First-principles data

| formula | space group | functional | result | experimental value |
|---|---|---|---|---|
| RhHf7Zr8O32 | P1 | r2SCAN | mass per unit volume 7.96 g cm⁻³; energy above the convex hull of competing phases 49 meV atom⁻¹; cohesive energy per atom 7.43 eV atom⁻¹ | - |
| Ba3LaIr2O9 | P63/mmc | PBEsol | mass per unit volume 7.92 g cm⁻³; energy above the convex hull of competing phases -6 meV atom⁻¹; density of states at the Fermi energy 0.48 per eV per atom | - |
| Hf2TaSi2 | P4/mbm | r2SCAN | mass per unit volume 11.56 g cm⁻³; energy above the convex hull of competing phases -28 meV atom⁻¹; cohesive energy per atom 6.86 eV atom⁻¹; density of states at the Fermi energy 0.31 per eV per atom | - |
| Gd3V2N6 | I4/mmm | r2SCAN | mass per unit volume 7.94 g cm⁻³; energy above the convex hull of competing phases -69 meV atom⁻¹; cohesive energy per atom 6.09 eV atom⁻¹; density of states at the Fermi energy 0.21 per eV per atom | - |
| MnPt6Cu | Fm-3m | r2SCAN | mass per unit volume 18.20 g cm⁻³; cohesive energy per atom 5.46 eV atom⁻¹ | - |
| ScNiRu | Imma | r2SCAN | mass per unit volume 7.66 g cm⁻³; energy above the convex hull of competing phases 0 meV atom⁻¹; cohesive energy per atom 5.44 eV atom⁻¹; density of states at the Fermi energy 0.81 per eV per atom | - |
| Na2Sn2Se3 | I213 | r²SCAN+rVV10 | mass per unit volume 4.68 g cm⁻³; energy above the convex hull of competing phases 40 meV atom⁻¹; cohesive energy per atom 3.25 eV atom⁻¹ | - |
| CaNdIn | P63/mmc | r2SCAN | mass per unit volume 5.40 g cm⁻³; energy above the convex hull of competing phases -53 meV atom⁻¹; density of states at the Fermi energy 0.18 per eV per atom | - |
| Y2Fe3Al | R-3m | r2SCAN | mass per unit volume 5.89 g cm⁻³; energy above the convex hull of competing phases 57 meV atom⁻¹; cohesive energy per atom 4.43 eV atom⁻¹; density of states at the Fermi energy 0.68 per eV per atom | - |
| La4Pt2Bi | Cmcm | r2SCAN | mass per unit volume 8.50 g cm⁻³; energy above the convex hull of competing phases 33 meV atom⁻¹; cohesive energy per atom 5.30 eV atom⁻¹; density of states at the Fermi energy 0.66 per eV per atom | - |
| Gd7YGa8O24 | Cm | r2SCAN | mass per unit volume 7.91 g cm⁻³; energy above the convex hull of competing phases 26 meV atom⁻¹; cohesive energy per atom 6.02 eV atom⁻¹ | - |
| LaAg8Te6 | R-3 | r²SCAN+rVV10 | mass per unit volume 7.47 g cm⁻³; energy above the convex hull of competing phases 44 meV atom⁻¹; cohesive energy per atom 3.32 eV atom⁻¹; density of states at the Fermi energy 0.35 per eV per atom | - |
| HoPt7 | Fm-3m | r2SCAN | mass per unit volume 19.73 g cm⁻³; energy above the convex hull of competing phases 23 meV atom⁻¹; density of states at the Fermi energy 1.09 per eV per atom | - |
| Zr5Al3 | P63/mcm | r²SCAN+rVV10 | mass per unit volume 5.39 g cm⁻³; energy above the convex hull of competing phases 67 meV atom⁻¹; cohesive energy per atom 5.53 eV atom⁻¹; density of states at the Fermi energy 1.08 per eV per atom | Zr5Al3 (phase not stated): density = 5.392 g/cm³ (X-ray density) |
| Ba3Sc2O6 | I4/mmm | r2SCAN | mass per unit volume 5.39 g cm⁻³; cohesive energy per atom 6.16 eV atom⁻¹ | - |
| Zr4Ni3Ir | Pmm2 | LDA | mass per unit volume 9.35 g cm⁻³; energy above the convex hull of competing phases 11 meV atom⁻¹; density of states at the Fermi energy 0.67 per eV per atom | - |